DFT results

In5P4As (I-4) was studied in AM05, where its hole mass (harmonic mean over directions) equals 0.093 m_e.
Within r²SCAN, WSi3O8 (Immm) (remark: doubtful: the gap is so narrow that the bands may be inverted) is found to have a hole mass (harmonic mean over directions) of 1.395 m_e.
Cu2CdI4 (Fmm2) was studied in r²SCAN, where its hole mass (harmonic mean over directions) equals 0.672 m_e.
Within HSE06+D3, a 2D form of aluminum oxychloride (Pca21) (1L) (remark: doubtful) is found to have a hole mass (harmonic mean over directions) of 1.463 m_e.
Within TM, Sc4SeS3Te2 (Cm) is found to have a hole mass (harmonic mean over directions) of 0.488 m_e.
A 2D form of SbSeCl (R-3m) (5L) was studied in TASK, where its hole mass (harmonic mean over directions) equals 2.296 m_e.
Within r²SCAN+D3(BJ), Ge4TeS3Se4 (P1) is found to have a hole mass (harmonic mean over directions) of 0.548 m_e.
Within WC, BaSrLaTaO6 (Cm) (remark: doubtful) is found to have a hole mass (harmonic mean over directions) of 3.089 m_e.